formula; symmetry; method; ΔH_f [eV atom⁻¹]
RuMnLa3S7; P2_1, no. 4; r2SCAN; -1.73
V3Fe2CuO12; P-1, no. 2; r2SCAN+U; -1.88
CrBa3Se5; P6_3/mcm, no. 193; r2SCAN; -1.78
Sc2Sr2O5; C2/m, no. 12; r2SCAN; -3.41